Simulation summary

HSE06 with spin–orbit coupling predicts that electrons in LuBiO4 (C2/c) has a S (300 K, doping 1e+18 cm⁻³) of -355 μV K⁻¹, a S (300 K, doping 1e+19 cm⁻³) of -170 μV K⁻¹ and a S (300 K, doping 1e+20 cm⁻³) of -48 μV K⁻¹.